When Mo2STe2Se (Pm) is calculated with revTPSS (remark: doubtful: it includes the strain energy of another functional's geometry), the mixing energy relative to Mo2STe3 and Mo2SSe3 in the Pm structure is -39.19 meV atom⁻¹.